AuGa2 (Fm-3m, cubic) / PBEsol + spin-orbit coupling / ħΩ_p 7.2 eV / r.m.s. band velocity at the Fermi level 1.11 ×10⁶ m/s / DOS at E_F summed over both spin channels 0.31 per eV per atom / electron–phonon mass-enhancement parameter λ 0.51 / transport electron-phonon coupling constant 0.47 / phonon energy at which the cumulative transport electron-phonon coupling reaches half its total 11 meV [expt.: electron–phonon coupling constant = 0.442 (fluorite, single crystal, by McMillan's formula, from measured Tc, assuming mu* = 0.1)]
epsilon-tantalum nitride (P-62m, hexagonal) / r2SCAN + spin-orbit coupling (remark: The undoped crystal's own electrons and holes change the coefficient by 10 μV/K or more up to 10²⁰ per cm³ at 300 K, up to 10²¹ at 600 K and up to 10²¹ at 900 K, and the second set's often at heavier doping and lower temperature too. Those values, of which some even have their sign reversed, hang on the overlap, and on giving electrons and holes the same relaxation time. r2SCAN can close a real gap. HSE06 gives these bands no gap) / undoped electrical conductivity over relaxation time at 300 K 210 ×10¹⁸ per Ω m s / undoped electrical conductivity over relaxation time at 600 K 210 ×10¹⁸ per Ω m s / undoped electrical conductivity over relaxation time at 900 K 210 ×10¹⁸ per Ω m s
CuIn5Se4S4 (P-42m, tetragonal), at 600 K / r2SCAN+rVV10 / lattice thermal conductivity κ_L in the a direction 1.8 W m⁻¹ K⁻¹ / b-axis lattice thermal conductivity 1.8 W m⁻¹ K⁻¹ / lattice thermal conductivity along the c axis 1.3 W m⁻¹ K⁻¹
matlockite (lead chlorofluoride), holes / HSE06 + spin-orbit coupling / absolute Seebeck coefficient S(T = 300 K) at doping level N = 1e+18 cm⁻³ 682 μV/K / absolute Seebeck coefficient S(T = 300 K) at doping level N = 1e+19 cm⁻³ 484 μV/K / absolute Seebeck coefficient S(T = 300 K) at doping level N = 1e+20 cm⁻³ 287 μV/K / absolute Seebeck coefficient S(T = 300 K) at doping level N = 1e+21 cm⁻³ 105 μV/K
NH4AgWS4 (I-4, tetragonal) / r²SCAN / ordinary refractive index 2.153 / refractive index for light polarized along the c axis 2.414
Ta3B4 (Immm) / r²SCAN / Ta RMS displacement per axis at 0 K 0.024 Å / B RMS displacement per axis at 0 K 0.052 Å
monoclinic gallium(III) sulfide (Cc, monoclinic) / r²SCAN / Fröhlich polaron binding energy E_p (hole) 70 meV / electron Fröhlich polaron binding energy 28 meV
TiRuGe (Ima2, orthorhombic), holes / r2SCAN + spin-orbit coupling (remark: The undoped crystal's own electrons and holes change the coefficient by 10 μV/K or more up to 10²¹ per cm³ at 300 K, up to 10²¹ at 600 K and up to 10²¹ at 900 K, and the second set's often at heavier doping and lower temperature too. Those values, of which some even have their sign reversed, hang on the overlap, and on giving electrons and holes the same relaxation time. HSE06 gives these bands no gap) / absolute Seebeck coefficient S(T = 600 K) at doping level N = 1e+18 cm⁻³ -3 μV/K / absolute Seebeck coefficient S(T = 600 K) at doping level N = 1e+19 cm⁻³ -3 μV/K / absolute Seebeck coefficient S(T = 600 K) at doping level N = 1e+20 cm⁻³ -3 μV/K / absolute Seebeck coefficient S(T = 600 K) at doping level N = 1e+21 cm⁻³ -2 μV/K
LiHC2O2 (P-1, triclinic) / r²SCAN / rms vibrational amplitude of Li in the a direction at 298 K 0.145 Å / u_rms(Li) along b at 298 K 0.123 Å / rms displacement of Li along c at 298 K 0.118 Å / rms vibrational amplitude of H in the a direction at 298 K 0.279 Å / u_rms(H) along b at 298 K 0.141 Å / rms displacement of H along c at 298 K 0.171 Å
Rb2LiGaF6 (R-3m, rhombohedral) / r²SCAN / rms displacement of F along c at 298 K 0.122 Å / root mean square atomic displacement (F, ⊥ c, 298 K) 0.119 Å
Mg3CdO4 (Pmn21, orthorhombic) / r²SCAN / mean Mg on-site force constant 212 N/m / mean Cd on-site force constant 160 N/m / mean O on-site force constant 198 N/m
Sr4CoMn2O9 (P1, triclinic) / r2SCAN+U and HSE06 (remark: signs depend on the cell's orientation) / piezoelectric coefficient d11 -0.1 pC/N / piezoelectric coefficient d12 0.0 pC/N / piezoelectric coefficient d13 0.0 pC/N / piezoelectric coefficient d14 -0.1 pC/N / piezoelectric coefficient d15 -0.1 pC/N / piezoelectric coefficient d16 0.0 pC/N
scheelite SrWO4 (I41/a), electrons / r2SCAN + spin-orbit coupling / absolute Seebeck coefficient S(T = 600 K) at doping level N = 1e+18 cm⁻³ -780 μV/K / absolute Seebeck coefficient S(T = 600 K) at doping level N = 1e+19 cm⁻³ -582 μV/K / absolute Seebeck coefficient S(T = 600 K) at doping level N = 1e+20 cm⁻³ -385 μV/K / absolute Seebeck coefficient S(T = 600 K) at doping level N = 1e+21 cm⁻³ -198 μV/K
As2Se2S (C2/m, monoclinic) / r2SCAN+rVV10 and r2SCAN / peak center of the strongest Raman line 164 cm⁻¹ / % of total integrated Raman intensity in the dominant peak 21 / absolute Raman efficiency of the dominant peak 50000 ×10⁻⁹ per cm per sr / Raman efficiency summed over all modes 240000 ×10⁻⁹ per cm per sr / average ion-clamped dielectric constant 13.91
Ho3GaS6 (Cmc21, orthorhombic) / r²SCAN / highest polar longitudinal optical phonon frequency 384 cm⁻¹
Ag2GeSe2S (Cmc21) / r2SCAN+rVV10 and r2SCAN / Fröhlich polaron constant α of conduction electrons 0.283 / electron polaron binding energy 6.5 meV / conduction-band polaron mass 0.12 m0 / dimensionless Fröhlich hole–phonon coupling constant 0.924 / hole polaron stabilization energy 22 meV / hole effective mass including the polaron correction 1.4 m0